Computed values

## vacant O site near the interface of SiO2 on 4H-SiC (0001) and (000-1), 5.6 Å into the amorphous SiO2 from interface 2, the C face, (000-1), of 4H-SiC against SiO2, total charge 0, reaction: Si-Si + H2O → Si-OH + H-Si
r²SCAN results
remark: one path at one site in one model; an end point may not be fully relaxed; not checked against measurements
forward reaction barrier: 1.89 eV
reverse barrier: 3.18 eV
reaction energy: -1.29 eV